Simulation summary

Crystal	Space group	Case	Method	Remark	Result
ordered GaTe0.375Se0.625	No. 8	-	LDA	doubtful: it includes the strain energy of another functional's geometry	formation energy -0.45 eV/atom
cubic Laves phase Co2Ti	-	titanium-site chromium, substitution level 1/8	PBEsol	-	N(E) within ~0.4 eV of E_F 1.398 states/eV per atom; spin polarization near the Fermi level -5.69 %; total magnetization of the cell 5.419 μ_B; max. atomic spin moment m_s 2.459 μ_B